{"formula": "NaPbMnBr₅", "sg": "#15", "xc": "r2SCAN+U+rVV10", "average Bader volume per Na atom [Å³]": 11.4, "average Bader volume per Pb atom [Å³]": 25.5, "average Bader volume per Mn atom [Å³]": 15.3, "average Bader volume per Br atom [Å³]": 42.9}